First-principles data

[HSE06 hybrid DFT] Ta3W(0001) in R-3m, #166, 3.8 Å film (remark: doubtful: it includes the strain energy of another functional's geometry): surface energy = 3.08 J m⁻²
[HSE06 hybrid DFT] YRuZn2(100) in I4/mmm, #139, 8.0 Å film (remark: doubtful: it includes the strain energy of another functional's geometry): surface energy = 1.38 J m⁻²